DFT results

Q: What does AMSET without the carriers' screening of phonons (r2SCAN's bands fitted to HSE06's, with spin-orbit coupling) give for rock-salt lead telluride?
A: The electron mobility at 600 K (AMSET) is 414 cm2/V·s, the Seebeck coefficient calculated with AMSET at 600 K and an electron concentration of 10¹⁹ cm⁻³ is -165 μV/K, the electron mobility μ$_{e}$ at 600 K along the second-highest-mobility axis (AMSET) is 414 cm2/V·s, the electron POP scattering rate at 600 K (undoped crystal) is 60.3 per ps, the fraction of electron scattering due to polar phonons in the pure crystal at 600 K is 94 % and the σ (AMSET, n$_{e}$ = 10¹⁹ cm⁻³, T = 600 K) is 550 S/cm.